Crystal, System, Method, Remark, Result
amorphous HfO2 with 6.7 OH per nm², "reaction O-H* + SiCl4 → O-SiCl3* + HCl, 1.19 nm² cell", HSE06-D3(BJ)//r2SCAN+rVV10, not checked against measurements; one patch of a glass that a learned potential made, energy of the adsorbed products relative to the separated reactants -1.38 eV; overall energy change of reaction from isolated reactants to isolated products -1.03 eV; energy required to desorb the gaseous product 0.35 eV
a-SiO2 with a surface OH coverage of 4.1 per nm², "reaction O-H* + Mo(MeCp)(CO)2(NO) → O-Mo(CO)2(NO)* + MeCpH (Mo(MeCp)(CO)2(NO) = dicarbonyl(methylcyclopentadienyl)(nitrosyl)molybdenum) at a full inhibitor layer of (dimethylamino)trimethylsilane (bound by SiMe3(NMe2) + H* → SiC3H9* + C2H7N; 2.8 per nm²), less one molecule per cell,, 1.45 nm² of surface per supercell", optB88-vdW//r2SCAN+rVV10, not checked against measurements; includes a rearrangement of the surface; one patch of a glass that a learned potential made; the slab has a lower form, energy of the adsorbed products relative to the separated reactants -0.20 eV
pristine TiN(100), "reaction [C4H10N]* + Mo(CO)6 → [C4H10N]Mo(CO)5* + CO at a full inhibitor layer of butylamine (bound by BuNH2 → C4H10N* + ½ H2; 5.6 per nm²), less one molecule per cell,, 1.78 nm² of surface per supercell", rev-vdW-DF2//r2SCAN+rVV10, not checked against measurements, energy of the adsorbed products relative to the separated reactants 0.75 eV; overall energy change of reaction from isolated reactants to isolated products 0.86 eV
bare Ru(0001), "reaction imidazole → N2C3H3* + H* (by N-H scission), 1.01 nm² cell", optB88-vdW//r2SCAN+rVV10, not checked against measurements, energy of the adsorbed products relative to the separated reactants -1.83 eV
clean Cu(111) surface, "reaction [C4H7O2]* + HfCl4 → Cl* + [C4H7O2]HfCl3* at a full inhibitor layer of butanoic acid (bound by nPrCOOH → C4H7O2* + ½ H2; 6.1 per nm²), 1.48 nm² of surface per supercell", rev-vdW-DF2//r2SCAN+rVV10, not checked against measurements, energy of the adsorbed products relative to the separated reactants 0.46 eV